DFT results

formula; symmetry; system; method; result
CdMgGe2As4; I-4, #82; -; PBE; "G_H 25.75 GPa; Hill Young's modulus E_H 66.26 GPa; highest Γ-point phonon frequency of the simulation cell 278.3 cm^-1; mixing energy relative to CdGeAs2 and MgGeAs2 in the I-42d structure -0.356 meV per atom; Poisson's ratio (Hill) 0.287; v_L (polycrystal) 4.299 km/s"
AlCl3; -; sheet, under +1% of biaxial strain in its plane; r2SCAN; VBM depth below vacuum 8.33 eV
Cu3Pd; R-3m, #166; Zn_{Pd}, 25% Zn-doped, under -1% (111) epitaxial strain; vdW-DF2; density of states within about 0.4 eV of the Fermi energy 0.257 states/eV per atom
CdMgCa2N2I2; Cmm2, #35; neutral Mg_{Ca}, 32-atom cell, chemical potentials of the pure elements; PET-MAD-S 1.6 (machine-learned potential); defect formation energy 0.86 eV
TaNbAl6; C2/m; (010) surface, 9.6 Å film; PET-OMat-S (machine-learned potential); E_surf 1.92 J/m^2
PbInI3; Cmcm, #63; -; PET-OMAD-S (machine-learned potential); mean atomic volume 39.1 A^3/atom
Pb3Sn; P3m1, #156; -; PET-OMAD-S (machine-learned potential); "G_H 10.55 GPa; Hill Young's modulus E_H 28.45 GPa; single-crystal elastic constant C11 45.46 GPa; single-crystal elastic constant C12 25.47 GPa; single-crystal elastic constant C13 21.13 GPa; single-crystal elastic constant C33 55.23 GPa"
MoWP2As2; P1, #1; -; MACE-MPA-0 (machine-learned potential); mean atomic volume 15.9 A^3/atom